Simulation summary

According to DFT-LDA, cubic CaFeO3 has a calculated bandgap of 0.00 eV.
At the HSE06@PBE level, anatase HfO2 (+1.2% shear strain between [110] and [001]) shows a calculated direct band gap of 6.573 eV. Experiment gives unstrained HfO2 (phase not stated) a smallest direct gap of 5.9 eV.
At the DFT (PBE) level, NbTi (No. 59) shows an E_form of 0.10 eV per atom.
According to HSE06 hybrid DFT, a 2D form of Br2Cd (-0.75% biaxial strain in its plane) has an ionisation energy of 8.02 eV.
According to RPBE, S5Ta2 (No. 65) has a mean density of states in a window of roughly ±0.2 eV centred on E_F of 0.518 states/eV per atom.
At the HSE06 hybrid DFT level, a sheet of FeOCl (remark: not the ground state) shows a net spin moment of 1.67 μB/atom.
At the DFT (PBEsol) level, CrLi4MoO8 (No. 38) shows an E_form of -2.11 eV per atom.
According to DFT-LDA, GeO4Te (No. 65) has an E_form of -1.51 eV per atom.